First-principles data

1. Sr6Ti5O14(O2)2 (P21/c): r2SCAN+U bulk modulus 134 GPa
2. Zr3PS4 (P63/mmc): r²SCAN volume 22.8 Å³/atom
3. Ba3O2 (R-3m): r2SCAN+rVV10 energy of formation -2.19 eV/atom
4. CuCdGaS3 (Cm), (010) surface: r²SCAN ionization energy 5.36 eV
5. Al7InN8 (Cm), cobalt interstitial defect: the study of a defect (r2SCAN, against HSE06's band edges) defect's formation energy in mid-gap, under the growth that favours it 4.24 eV, mid-gap cost of interstitial Co from its element 4.20 eV
6. SnSO4F2 (P4/n): r2SCAN+rVV10 computed band gap 5.28 eV
7. UAgCsSe3 (Cmcm): HSE computed band gap 1.87 eV
8. ZrRh3Ge2 (P63/mmc): r²SCAN bulk modulus 202 GPa
9. OsTa3Si3 (Cmcm): r²SCAN computed band gap 0.00 eV
10. 3R-TaS2: rev-vdW-DF2 elongation of the equilibrium shape 1, flatness of the equilibrium shape 4.85, share of the equilibrium shape on its main form of face 51 %, mean surface energy of the equilibrium shape 0.43 J/m², formation energy of a 5 nm particle -1.029 eV per atom, sphericity of the equilibrium shape 0.64
11. RbNbB2O6 (Pna21): r²SCAN bulk modulus 35 GPa
12. CaSr4Si2Sb (I4/mcm): r²SCAN computed band gap 0.00 eV
13. BiLuNa2Te4 (R-3m), hydrogen interstitial defect: r2SCAN+rVV10 binding energy of one added H atom -1.64 eV, volume that one added H atom takes up 12.2 Å³, change of the cell's net moment with one H atom added 0.99 μB
14. Cd10AgGdO8S4 (P1): r²SCAN energy of formation -1.17 eV/atom
15. Sn3In4O12 (P-1): r²SCAN density 7.23 g/cm³, energy above competing phases 39 meV/atom, cohesive energy 4.63 eV/atom; vs experimental value: Sn3In4O12 (rhombohedral, fluorite-related, R-3): density = 7.3 g/cm³ (theoretical (X-ray) density)
16. Ga2La4O9 (P21/c): r²SCAN bulk modulus 116 GPa